Simulation summary

Task: estimate the r²SCAN result for the (201) surface of Nb4NiGa (space group P4/mcc) (no spin).
Answer: γ_surf 2.53 J/m²

Q: What does r²SCAN give for the (010) surface of TiGaSi (space group Cmcm)?
A: The γ_surf is 1.46 J/m².

Q: What does r²SCAN+rVV10 give for the (031) surface of AgZnGaTe3 (space group C2221)?
A: The γ_surf is 0.45 J/m².

Task: estimate the r²SCAN result for the (01-2) surface of Sc3Ni2 (space group P-1) (no spin).
Answer: γ_surf 1.40 J/m²

Task: estimate the r²SCAN result for NaO₂Tb(001) surface (space group I4₁/amd).
Answer: γ_surf 0.87 J/m²

Q: What does r²SCAN give for the (011) surface of Nd2Co2Ga (space group Immm)?
A: The γ_surf is 1.07 J/m².

Task: estimate the r²SCAN result for the (001) surface of YBO3 (space group Pnma).
Answer: γ_surf 0.89 J/m²

Task: estimate the PBEsol result for the (10-12) surface of ZrBeSi (space group P63/mmc).
Answer: γ_surf 2.22 J/m²

Q: What does r²SCAN+rVV10 give for Ag₂CuSbTe₄(111) surface (space group I-42m)?
A: The γ_surf is 0.38 J/m².

Task: estimate the r²SCAN result for GeIn₂N₄Zn(110) surface (space group Pc) (remark: may be polar).
Answer: γ_surf 1.55 J/m²

Q: What does r²SCAN give for Nb₄Sb₂VZn(211) surface (space group I4/mcm)?
A: The γ_surf is 1.81 J/m².

Q: What does r²SCAN give for As₂BaP(22-1) surface (space group C2/m)?
A: The γ_surf is 0.52 J/m².